Q: What does r2SCAN give for orthorhombic Cs2SnF4 [Aea2, #41] (no spin)?
A: The computed band gap Eg is 3.93 eV.

Task: estimate the r2SCAN result for trigonal Pt8GeB3(20-21) surface [P-3m1, #164].
Answer: work function φ 5.29 eV